{"compound": "amorphous HfO₂ surface model (OH coverage = 6.7 nm⁻²)", "system": "band of the O-H stretch of weakly hydrogen-bonded OH bonded to two Hf (the lower in wavenumber of 2 such; one mode per cell) at the reacting site before the step O-HfCl3* + H2O → O-HfCl2(OH)* + HCl (earlier: HfCl4 binds at O-H and loses Cl as HCl), 1.2 nm² cell", "method": "r²SCAN+rVV10", "remark": "such values missed their lab check in r2SCAN+rVV10; one small patch, and a learned potential made the glass; rough for a hydrogen-bonded group", "anharmonic wavenumber ν̃_anh (Morse approximation) [cm⁻¹]": 3469}